Calculated properties

1. (010) RbTiBr3 surface in #2, top layer RbBr, then 2 Br, from the bulk band edges: HSE06 hybrid DFT electron affinity 1.57 eV
2. AgScSe2 in #164, silver-on-scandium antisite (Ag_Sc), in the growth that favours it most: r2SCAN with HSE06 band edges (remark: further charges may be stable) formation energy with Fermi level in mid gap 0.09 eV
3. (110) Gd4GeO8 surface in #62, top layer Gd, then O, O, O, 2 O, Gd, GdO, Ge, GdO, O, O, GdO, Ge, GdO, Gd, 2 O, O, O, O, Gd, Gd, O, O, O, 2 O and Gd, from the bulk band edges: HSE06 hybrid DFT ionization potential 5.10 eV
4. monoclinic hafnium oxide, interstitial copper complexed with a nitrogen-on-oxygen substitution (Cu_i–N_O): r2SCAN meta-GGA (remark: the host may rearrange around N_O–Cu_i(+6); N_O–Cu_i(+6) may not be converged; N_O–Cu_i(+5) may not be converged) transition level above valence band (+6/+5) 0.08 eV
5. (010) TaWB surface in #63, top layer B, then Ta: r2SCAN meta-GGA outer atoms move out from slab middle (B) -0.21 Å
6. Cu3Nb2O8 in P-1: r2SCAN meta-GGA volume 11.5 Å³/atom
7. (100) marcasite-type iron diselenide surface, top layer Se, then Fe, from the bulk band edges: HSE06 hybrid DFT ionization potential 6.02 eV
8. Fe0.25Mn0.75Al6 in Cmcm, random alloy: r2SCAN meta-GGA mixing energy -1.6 meV/atom, interaction parameter -0.061 eV per shared site, net spin moment 0.00 μB/atom, density 3.43 g/cm³, volume above Vegard's law -0.3 %
9. cinnabar-type mercury telluride, lithium-on-mercury substitution (Li_Hg), in the growth that favours it most: r2SCAN+rVV10 with HSE06 band edges (remark: further charges may be stable) formation energy with Fermi level at valence band top (charge +1) 0.50 eV, formation energy with Fermi level at valence band top (charge -1) 0.63 eV
10. Zn3P2S8 in P-4n2, interstitial S, in the growth that favours it most: r2SCAN with HSE06 band edges (remark: further charges may be stable) formation energy with Fermi level at valence band top (charge +2) 0.12 eV, formation energy with Fermi level at valence band top (charge +1) 0.69 eV, formation energy with Fermi level at valence band top (charge 0) 1.23 eV, formation energy with Fermi level at valence band top (charge -2) 6.61 eV
11. Li2PdSb in F-43m, (111) surface, ending in Li over Pd: r2SCAN meta-GGA work function 2.94 eV
12. Cu2Cd0.625Zn0.375GeS4 in #31, randomly mixed alloy: r2SCAN meta-GGA mean nearest neighbour distances (Cd–S) 2.54 Å, mean nearest neighbour distances (Zn–S) 2.37 Å